Simulation summary

1. amorphous SiO2 with 4.1 OH per nm², band of the C-H stretch of CH2 bonded to C and N (the lower in wavenumber of 2 such; one mode per cell) at the reacting site before the step O-H* + O-Hf(NEtMe)3* → (O)2Hf(NEtMe)2* + HNEtMe (earlier: Hf(NEtMe)4 binds at O-H and loses NEtMe as HNEtMe), 1.5 nm² cell: r2SCAN+rVV10 (remark: not checked against measurements; one small patch, and a learned potential made the glass) infrared intensity I⊥ (per cell, field perpendicular to the surface plane) 3.1 km/mol
2. amorphous InGaZnO4 of low density (5.53 g/cm³), O atom (bonded to 3 In and 1 Ga at 2.00 to 2.26 Å), defect-free, quenched sample 3: r2SCAN with semicore states (remark: such values missed their lab check; a learned potential made the glass) ¹⁷O quadrupolar coupling constant C_Q -2.57 MHz